Compound; Space group; System; Functional; Remark; Surface energy [J/m2]
PdPt₂Si; I4/mcm, no. 140; (001) face; r2SCAN meta-GGA; -; 1.71
PdMgLi; Cmmm, no. 65; (111) face; r2SCAN meta-GGA; -; 0.92
Ni₂La; P6/mmm, no. 191; (0001) face, non-spin-polarized; DFT (PBE); -; 1.33
AlLiGeO₄; Imma, no. 74; (001) face; r2SCAN meta-GGA; -; 0.82
rock-salt ZrO; Fm-3m; (211) surface; r²SCAN+rVV10; perhaps lowered by a distortion; 0.66
Pb₄Hf₉C₆; P3̄m1, no. 164; (0001) face; r²SCAN+rVV10; -; 0.30
BiI3; Cmcm; (021) surface; optB86b-vdW; perhaps lowered by a distortion; 0.15
PtTiH; P4/nmm, no. 129; (001) face; r2SCAN meta-GGA; -; 1.32